Calculated properties

Mn2Pd3 in I4/mmm, Pt substituting for Pd (next to 5 Mn and 9 Pd), 16.7% Pt / r2SCAN+rVV10 (remark: not the ground state; doubtful: the cells may differ in a second way, such as a distortion that only some of them made, so their differences needn't come from the stated change) / electronic DOS in a window of about ±0.4 eV centered on the Fermi energy 0.363 states/eV per atom / spin polarization P close to the Fermi level -23.91 %
BaAu2Al3 in C2/m, #12 / MS0 / electronic DOS in a window of about ±0.4 eV centered on the Fermi energy 0.408 states/eV per atom
Hf3MnN in Cmcm, #63 / GGA-PBEsol / electronic DOS in a window of about ±0.4 eV centered on the Fermi energy 0.878 states/eV per atom / Voigt–Reuss–Hill shear modulus 77.58 GPa / E_VRH 204.5 GPa / Poisson's ratio (Voigt–Reuss–Hill average) 0.318 / longitudinal wave velocity of the polycrystalline aggregate 4.691 km s⁻¹ / polycrystalline transverse sound velocity 2.422 km s⁻¹
L21 MnCo2Si / vdW-DF2 / electronic DOS in a window of about ±0.4 eV centered on the Fermi energy 0.393 states/eV per atom / spin polarization P close to the Fermi level 57.40 % / maximum local spin moment 2.903 μB; vs observed: ordered moment 3.6 μB (L21, for Mn)
Ti2CuAl in P3m1, neutral Ti vacancy (site 2 of 4), 32-atom cell / HISS / electronic DOS in a window of about ±0.4 eV centered on the Fermi energy 0.611 states/eV per atom
Ta6VFe in I4/mmm, #139 / HSE / electronic DOS in a window of about ±0.4 eV centered on the Fermi energy 0.778 states/eV per atom
PtTeSe4 in C2/m, #12, As_Se (2-fold site), on 1 of 24 sublattice sites / r2SCAN+D3(BJ) / electronic DOS in a window of about ±0.4 eV centered on the Fermi energy 0.337 states/eV per atom
Zr2C in P-3m1 / GGA-PBEsol / electronic DOS in a window of about ±0.4 eV centered on the Fermi energy 0.831 states/eV per atom
Ca5Y3S8 in R-3m, neutral Ca vacancy (site 2 of 3), 32-atom cell / TM / electronic DOS in a window of about ±0.4 eV centered on the Fermi energy 0.239 states/eV per atom
TaPd2 in Immm, #71, Pb_Pd, on 1 of 18 sublattice sites / HSE / electronic DOS in a window of about ±0.4 eV centered on the Fermi energy 0.411 states/eV per atom
ScPtIn2 in C2/m, neutral O interstitial, 32-atom cell / GGA-PBEsol / electronic DOS in a window of about ±0.4 eV centered on the Fermi energy 0.460 states/eV per atom
YIn7 in Fm-3m, #225, Tl_In (next to 10 In and 2 Y), on 1 of 28 sublattice sites / r2SCAN+SOC / electronic DOS in a window of about ±0.4 eV centered on the Fermi energy 0.464 states/eV per atom
Hf2ZrNi4Si4 in Immm, #71 / r²SCAN / electronic DOS in a window of about ±0.4 eV centered on the Fermi energy 0.343 states/eV per atom / Voigt–Reuss–Hill shear modulus 122.5 GPa / E_VRH 301.4 GPa / Poisson's ratio (Voigt–Reuss–Hill average) 0.230 / longitudinal wave velocity of the polycrystalline aggregate 6.370 km s⁻¹ / polycrystalline transverse sound velocity 3.770 km s⁻¹
Ru8GeSi7 in P4/mmm, #123, neutral Ge_Si (site 1 of 5), 32-atom supercell / optB88-vdW / electronic DOS in a window of about ±0.4 eV centered on the Fermi energy 0.177 states/eV per atom
La6RhZn2 in P-62m, neutral Zn interstitial, 27-atom cell / r2SCAN+SOC / electronic DOS in a window of about ±0.4 eV centered on the Fermi energy 1.085 states/eV per atom
HfZrC2 in P3m1, #156, Ti_Zr (site 2 of 3), on 1 of 9 sublattice sites / HSE / electronic DOS in a window of about ±0.4 eV centered on the Fermi energy 0.105 states/eV per atom
Co3NiGe8 in C2, neutral Ge vacancy (site 2 of 4), 36-atom cell / r2SCAN+rVV10 / electronic DOS in a window of about ±0.4 eV centered on the Fermi energy 0.401 states/eV per atom
Y2PtSi3 in P6/mmm / TM / electronic DOS in a window of about ±0.4 eV centered on the Fermi energy 0.337 states/eV per atom
V2Ru3Ir3 in P-6m2, #187, neutral antisite vanadium on the ruthenium sublattice, 24-atom supercell / rSCAN / electronic DOS in a window of about ±0.4 eV centered on the Fermi energy 0.814 states/eV per atom
Ba2Ag4Bi3Sb in P-4m2, #115 / MS-PBEl / electronic DOS in a window of about ±0.4 eV centered on the Fermi energy 0.365 states/eV per atom
MgPt5Sn in P4/mmm / r²SCAN / electronic DOS in a window of about ±0.4 eV centered on the Fermi energy 0.601 states/eV per atom
La3Pd4 in P21/m, neutral La vacancy (7-fold site), 28-atom cell / GGA-PBEsol / electronic DOS in a window of about ±0.4 eV centered on the Fermi energy 0.604 states/eV per atom
SrNiCuGa in R3m, #160 / GGA-PBEsol / electronic DOS in a window of about ±0.4 eV centered on the Fermi energy 0.551 states/eV per atom
Ag2Al in Cm, #8, neutral v_Al (site 1 of 2), 36-atom supercell / LDA / electronic DOS in a window of about ±0.4 eV centered on the Fermi energy 0.288 states/eV per atom
Mg3ZrIr4 in P4/mmm, #123, neutral Zr_Mg (site 1 of 3), 32-atom supercell / OFR2 / electronic DOS in a window of about ±0.4 eV centered on the Fermi energy 0.345 states/eV per atom
Sc2SbBi in P63/mmc / r²SCAN / electronic DOS in a window of about ±0.4 eV centered on the Fermi energy 0.226 states/eV per atom
NdIrInAlGa3 in Fmmm, #69 / r²SCAN (remark: not the ground state) / electronic DOS in a window of about ±0.4 eV centered on the Fermi energy 0.447 states/eV per atom / spin polarization P close to the Fermi level 37.38 % / maximum local spin moment 2.825 μB
Pt2CuGa in P4/mmm, #123 / GGA-PBEsol / electronic DOS in a window of about ±0.4 eV centered on the Fermi energy 0.234 states/eV per atom
Sc3GeTe2 in Fddd, #70 / LDA / electronic DOS in a window of about ±0.4 eV centered on the Fermi energy 0.441 states/eV per atom
tetragonal SrCuO2, Zn_Cu, on 1 of 8 sublattice sites / r²SCAN / electronic DOS in a window of about ±0.4 eV centered on the Fermi energy 0.149 states/eV per atom
Y2CuNi3Ge4 in P-4m2, #115, As_Ge (site 2 of 3), on 1 of 12 sublattice sites / rev-vdW-DF2 / electronic DOS in a window of about ±0.4 eV centered on the Fermi energy 0.470 states/eV per atom
Ca2RuNiGe2 in P-4m2, #115, neutral Ge_Ru, 24-atom supercell / MS0 / electronic DOS in a window of about ±0.4 eV centered on the Fermi energy 0.510 states/eV per atom